DFT results

PBE gives the (010) surface of CoAgAs4 (P21/c) (12.0 Å film) an E<sub>vac</sub> − E<sub>F</sub> of 4.67 eV. PBEsol gives a δ-tungsten mononitride(11-20) slab (t<sub>film</sub> = 4.3 Å) an E<sub>vac</sub> − E<sub>F</sub> of 4.48 eV. When WN (phase not stated) is measured, the work function is 5 eV. r²SCAN predicts that a Rh<sub>2</sub>YSi<sub>2</sub>(1 0 0) slab (I4/mmm) (t<sub>film</sub> = 8.0 Å) has an E<sub>vac</sub> − E<sub>F</sub> of 4.21 eV. PW91 predicts that the (010) surface of TiIrO4 (Cmmm) (9.8 Å film) has an E<sub>vac</sub> − E<sub>F</sub> of 6.06 eV. PBEsol predicts that a tetragonal yttrium dicarbide(1 0 0) slab (I4/mmm) (t<sub>film</sub> = 5.4 Å) has an E<sub>vac</sub> − E<sub>F</sub> of 3.24 eV. PBE predicts that a EuGe2-type barium disilicide(11-20) slab (t<sub>film</sub> = 6.1 Å) has an E<sub>vac</sub> − E<sub>F</sub> of 3.20 eV. PBE gives a NiVF(11-20) slab (R3m) (t<sub>film</sub> = 3.9 Å) an E<sub>vac</sub> − E<sub>F</sub> of 4.10 eV. vdW-DF gives a NbTiHfN<sub>3</sub>(0 1 0) slab (Imm2) (t<sub>film</sub> = 4.4 Å) an E<sub>vac</sub> − E<sub>F</sub> of 2.58 eV. r²SCAN gives a P-on-S substitution (P<sub>S</sub>) (next to 1 Sn and 2 Zr) in a sheet of Sn<sub>2</sub>ZrS<sub>6</sub> (dopant: P, 16.7%) an E<sub>vac</sub> − E<sub>F</sub> of 6.58 eV. LDA predicts that a (110) film of CoSi2 (about 8 Å thick, with Ti for the outermost Si) has an E<sub>vac</sub> − E<sub>F</sub> of 4.67 eV. r²SCAN gives a Cu<sub>2</sub>BaAs<sub>2</sub>(1 0 1) slab (I4/mmm) (t<sub>film</sub> = 7.9 Å) an E<sub>vac</sub> − E<sub>F</sub> of 4.39 eV. PBE+D3(BJ) predicts that a nanosheet of HfSTe (P3m1) (1L) has an E<sub>vac</sub> − E<sub>F</sub> of 4.71 eV. PBEsol predicts that a D03 GaFe<sub>3</sub>(1 1 0) slab (t<sub>film</sub> = 6.0 Å) has an E<sub>vac</sub> − E<sub>F</sub> of 4.81 eV. PBE predicts that the (100) surface of CoNiB2 (P21/m) (3.7 Å film) has an E<sub>vac</sub> − E<sub>F</sub> of 4.90 eV. PBE+D3(BJ) gives a P-on-S substitution (P<sub>S</sub>) (next to 3 Sb) in a sheet of Bi<sub>2</sub>Sb<sub>2</sub>S<sub>3</sub>Te<sub>3</sub> (1 out of 6) (remark: doubtful) an E<sub>vac</sub> − E<sub>F</sub> of 5.31 eV. PBE+D3(BJ) predicts that a nanosheet of SnVSe<sub>4</sub> (P2/m) (2-layer slab) has an E<sub>vac</sub> − E<sub>F</sub> of 5.41 eV. PBEsol gives the (010) surface of Au3In2Sb (C2/m) (10.5 Å film) an E<sub>vac</sub> − E<sub>F</sub> of 4.27 eV. PBEsol gives an orthorhombic platinum silicide(0 0 1) slab (Pnma) (t<sub>film</sub> = 8.9 Å) an E<sub>vac</sub> − E<sub>F</sub> of 4.85 eV. In the lab, PtSi (Pnma) shows a work function of 5.4 eV (approximate mid-value of reported values). SCAN gives a HfGa2-type Al<sub>2</sub>Ti(0 0 1) slab (t<sub>film</sub> = 18.1 Å) an E<sub>vac</sub> − E<sub>F</sub> of 4.33 eV. PBE predicts that a (010) film of FeNiB2 (about 9 Å thick (on the ordered crystal's own axes), with Pd for the outermost Fe) has an E<sub>vac</sub> − E<sub>F</sub> of 5.11 eV. PBEsol gives a film, in (110) orientation, of RuSc (film thickness ~9 Å) an E<sub>vac</sub> − E<sub>F</sub> of 4.06 eV. rSCAN predicts that an Al<sub>4</sub>NiTi(0 1 0) slab (Amm2) (t<sub>film</sub> = 7.8 Å) has an E<sub>vac</sub> − E<sub>F</sub> of 4.35 eV. r²SCAN gives a C40 chromium disilicide(0001) slab (t<sub>film</sub> = 12.6 Å) (remark: doubtful) an E<sub>vac</sub> − E<sub>F</sub> of 4.16 eV. Experimentally, CrSi2 (P6222) has a work function of 3.78 eV. PBEsol gives a RhRu<sub>2</sub>(0 0 1) slab (Cmcm) (t<sub>film</sub> = 6.4 Å) an E<sub>vac</sub> − E<sub>F</sub> of 5.21 eV.